{"formula": "single P atom on free-standing monolayer 1H-WS2 with two S vacancies, one per face, as close together as possible", "case": "at the landing position", "xc": "r2SCAN+rVV10", "harmonic frequency of the adsorbate's highest mode (frozen substrate) [cm⁻¹]": 378, "2nd highest harmonic vibrational frequency of the guest (sheet fixed) [cm⁻¹]": 375, "3rd highest harmonic normal-mode frequency of the guest with all host atoms frozen [cm⁻¹]": 374}